Simulation summary

| formula | symmetry | case | functional | DOS near E<sub>F</sub> (about ±0.2 eV) [states/eV per atom] | total energy per atom referenced to zero strain [meV/atom] | mean biaxial stress (tension positive) [GPa] |
|---|---|---|---|---|---|---|
| VWGe<sub>2</sub>Si<sub>2</sub> | P4/mmm | under biaxial strain of +2% in the (001) plane, other dimensions fixed | optB86b-vdW | 0.379 | 14.02 | 7.663 |